DFT results

Formula	Method	Remark	ΔH_diss(298 K) of the bond [kJ/mol]
gas-phase reaction SnMe3(NH2) → SnMe2(NH2) + Me	CCSD(T)//PBE0-D3(BJ)	-	283.6
gas-phase reaction GaMe3(NHMe2) → GaMe3 + HNMe2	r2SCAN-D4//PBE0-D3(BJ)	this method missed its lab check	86.0